{"formula": "AgCu4Al5", "sg": "Cm", "case": "neutral Ag-on-Cu antisite (next to 2 Ag, 7 Al and 3 Cu), 30-atom cell", "xc": "DFT (LDA)", "density of states within about 0.4 eV of the Fermi level [states/eV per atom]": 0.202}
{"formula": "MnPdGe", "sg": "P-62m", "xc": "WC", "density of states within about 0.4 eV of the Fermi level [states/eV per atom]": 0.412, "spin polarisation near the Fermi level [%]": -43.15, "largest spin moment on one atom [μB]": 3.422}
{"formula": "NiPdGe2 (100)", "sg": "Pmn2_1, orthorhombic", "case": "7.1 Å thick", "xc": "DFT-PBE", "density of states within about 0.4 eV of the Fermi level [states/eV per atom]": 0.511}
{"formula": "InHg", "sg": "R-3m, rhombohedral", "case": "Ag_In, on 1 of 16 sublattice sites", "xc": "DFT-PBE", "remark": "doubtful: the k-mesh, or the interpolation on it, may be too coarse", "density of states within about 0.4 eV of the Fermi level [states/eV per atom]": 0.406}